GGA-PBEsol predicts that Ru substituting for Si (site 5 of 5) in SiC [P3m1] (1 in 20) (remark: doubtful) has a calculated widest gap near the Fermi level of 0.545 eV. When undoped SiC (6H) is measured, the band gap is 3.02 eV (below 5 K). DD-RSH-CAM predicts that a Hg atom occupying a Cd lattice site (HgCd) in ZrCdRbF₇ [Cmcm] (substitution level 1/4) has a calculated widest gap near the Fermi level of 10.26 eV and a calculated gap between filled and empty levels of 10.26 eV. HSE gives a Li atom occupying a Pb lattice site (LiPb) (next to 6 Se) in Pb₅Se₂Te₃ [C2/m] (substitution level 1/15) a calculated widest gap near the Fermi level of 1.134 eV and a calculated gap between filled and empty levels of 0.000 eV. r²SCAN50 gives a P atom occupying a Bi lattice site (PBi) in Bi₂Au₃Rb₂Fr [R3̄m] (substitution level 1/8) a calculated widest gap near the Fermi level of 3.532 eV and a calculated gap between filled and empty levels of 3.532 eV. HSE predicts that a neutral vacant Se site (VSe) in SnZrS₃Se [Imm2] (24-atom supercell) has a calculated widest gap near the Fermi level of 0.615 eV and a calculated gap between filled and empty levels of 0.000 eV. HSE predicts that an As atom occupying a Se lattice site (AsSe) in Zn₃SSe₂ [I4̄m2] (substitution level 1/10) has a calculated widest gap near the Fermi level of 1.748 eV, a calculated gap between filled and empty levels of 0.546 eV, a net spin moment of the cell of 1 μB and a largest spin moment on one atom of 0.296 μB. r²SCAN predicts that LiNbO3-type magnesium metatitanate has a calculated widest gap near the Fermi level of 3.839 eV and a calculated gap between filled and empty levels of 3.839 eV. In the lab, MgTiO3 (R-3) shows a band gap of 3.7 eV (298 K). HSE gives CdZn3S3Se [Pma2] a calculated widest gap near the Fermi level of 2.644 eV and a calculated gap between filled and empty levels of 2.644 eV. GGA-PBEsol predicts that an Ir atom occupying a Cu lattice site (IrCu) in tetragonal spinel GeCu₂O₄ (substitution level 1/8) (remark: doubtful: it relaxed to a cell whose proportions differ from the given one's by over 8%) has a calculated widest gap near the Fermi level of 0.432 eV and a calculated gap between filled and empty levels of 0.000 eV. HSE gives an Ag atom occupying a Mg lattice site (AgMg) (site 1 of 2) in WCoMg₂O₆ [R3] (substitution level 1/8) (remark: doubtful: the run may have ended in a false, metastable or unconverged electronic or spin state) a calculated widest gap near the Fermi level of 1.938 eV, a calculated gap between filled and empty levels of 1.938 eV, a net spin moment of the cell of 9 μB and a largest spin moment on one atom of 2.703 μB. r²SCANh gives a neutral vacant S site (VS) in SrH₂S₂ [P3̄m1] (45-atom supercell) a calculated widest gap near the Fermi level of 4.494 eV and a calculated gap between filled and empty levels of 4.494 eV. HSE predicts that a S atom occupying an O lattice site (SO) in K₃OBr [Pm3̄m] (12.5% S doping) has a calculated widest gap near the Fermi level of 2.107 eV and a calculated gap between filled and empty levels of 2.107 eV.